Calculated properties

Within r2SCAN+U, Ca2Fe(PO4)2·4H2O [P-1, no. 2] is found to have a K_0 of 71 GPa. Al2Ge2Yb [P-3m1, no. 164] was studied in r2SCAN, where its K_0 equals 68 GPa. Within r2SCAN, B6ScTa2 [P6/mmm, no. 191] is found to have a K_0 of 279 GPa. Within r2SCAN, Mn2Nb Laves phase is found to have a K_0 of 112 GPa. Al4Au3Y2Zn [P-4m2, no. 115] was studied in r2SCAN, where its K_0 equals 107 GPa. Sn4As3Se [C2/m] was studied in r2SCAN+rVV10, where its K_0 equals 70 GPa. Within r2SCAN, BSi6V10 [P-31m, no. 162] is found to have a K_0 of 213 GPa. CaCoIn4 [Pmma, no. 51] was studied in r2SCAN, where its K_0 equals 57 GPa. NOSbTh2 [I-4m2, no. 119] was studied in r2SCAN, where its K_0 equals 104 GPa. ordered ZrTe0.5S1.5 [C2/m, no. 12] was studied in r2SCAN+rVV10, where its K_0 equals 29 GPa. NiSi2Tb [Cmcm, no. 63] was studied in r2SCAN, where its K_0 equals 132 GPa. Within r2SCAN, LaPdRhSbSn [P4/nmm, no. 129] is found to have a K_0 of 109 GPa.